Computed values

formula & symmetry & system & functional & remark & result \\
\hline
lanthanum iridium rhodium arsenide (LaIrRhAs2) & Cmme, #67 & - & r2SCAN & - & lattice constant a 6.164 Å; unit-cell parameter b 6.171 Å; cell parameter along the c axis 9.855 Å \\
ordered In0.25Ga0.75P0.75Sb0.25 & P3m1, #156 & (11-20) surface, thickness t = 4.0 Å & HISS+SOC & - & E_vac − E_VBM 6.06 eV \\
BaSrSnGe & C2 & - & HSE06 & - & DOS within ~0.4 eV of EF 0.303 states/eV per atom \\
scandium bismuth aluminum oxide (ScBi2AlO6) & P21/c, #14 & Si at the Bi position (Si_Bi), sublattice concentration 1/8 & HISS & - & computed width of the largest electronic gap close to EF 2.119 eV; computed gap between the highest occupied and lowest unoccupied levels 1.888 eV; total spin moment ms of the cell 1 Bohr magnetons \\
ordered Ge0.6875Si0.3125 & Cm, #8 & - & HSE06 & - & computed width of the largest electronic gap close to EF 1.036 eV; computed gap between the highest occupied and lowest unoccupied levels 1.036 eV \\
In3Se2S2 & C2/m & (010) surface, 5.8 Å film & r2SCAN+D3(BJ)-ATM & - & DOS within ~0.2 eV of EF 0.268 states/eV per atom \\
Ca3PBrCl2 & P4/mmm, #123 & - & LC-ωPBE & - & computed Eg 7.47 eV \\
barium titanium hydride (BaTiH4) & R-3m, #166 & - & HSE06 & - & DOS within ~0.2 eV of EF 0.301 states/eV per atom \\
cubic titanium disulfide & - & Ta at the Ti position (Ta_Ti), sublattice concentration 1/16 & HSE06 & doubtful: it includes the strain energy of another functional's geometry & substitutional energy 0.71 eV \\
ruthenium bismuth arsenide (RuBiAs) & P21/c, #14 & (010) surface, thickness t = 9.7 Å & r2SCAN & - & DOS within ~0.2 eV of EF 0.419 states/eV per atom \\
CaO4Cl2 & Ccce, #68 & 2D slab, 1-layer & LDA & - & E_vac − E_VBM 4.93 eV \\
ScZnGa5 intermetallic & P4/mmm, #123 & neutral interstitial B (B_i), 28-site supercell & r2SCAN+SOC & - & DOS within ~0.4 eV of EF 0.334 states/eV per atom \\
Ta2Ru intermetallic & P4/mmm, #123 & (101) surface, thickness t = 12.1 Å & r2SCAN & - & DOS within ~0.2 eV of EF 0.848 states/eV per atom \\
Ca3N2 & P-3m1 & (11-20) surface, 9.6 Å film & HSE06 & - & electron affinity (EA) 1.92 eV \\
Sr2SnO4 & Cmce & W substituting for Sn, 1 in 4 & r2SCAN & - & lattice constant a 5.658 Å; unit-cell parameter b 12.49 Å; cell parameter along the c axis 5.851 Å; average nearest-neighbor distance at the 6-coordinate dopant site 2.034 Å; change in cell volume per atom -0.647 % \\
magnesium sesquicarbide & C2/m, #12 & - & LAK & - & computed width of the largest electronic gap close to EF 2.084 eV; computed gap between the highest occupied and lowest unoccupied levels 2.084 eV \\
Ba2Ca2SbBiS & I4mm, #107 & - & SevenNet-0 (machine-learned potential) & - & bulk modulus B 29 GPa \\
Ir2Rh & P4/mmm & neutral Rh vacancy, 54-atom cell, Ir-rich & MACE-MPA-0 (machine-learned potential) & - & formation enthalpy 2.10 eV \\
Au3Bi5Sb & P31m & neutral Bi vacancy (12-fold site), 27-atom cell & HISS & - & DOS within ~0.4 eV of EF 0.401 states/eV per atom \\
InSnSb & P3m1 & Zn substituting for In, 1 in 9 & optB88-vdW & - & DOS within ~0.4 eV of EF 0.438 states/eV per atom \\
lanthanum yttrium manganese silicide (LaYMn4Si4) & P4/mmm, #123 & - & HSE06 & - & DOS within ~0.4 eV of EF 0.274 states/eV per atom; near-EF spin polarization -31.57 %; max. atomic spin moment ms 4.140 Bohr magnetons \\
LaYAgZn & P4mm & - & PBEsol & - & Debye temperature derived from elastic moduli 215.4 K \\
RhIrAl4 & P4/mmm & Ni substituting for Rh, 1 in 4 & r2SCAN & - & substitutional energy 1.07 eV \\
yttrium vanadium oxide (Y2V2O7) & C2/m, #12 & (110) surface, thickness t = 16.0 Å & r2SCAN & - & net magnetization 0.18 μB/atom \\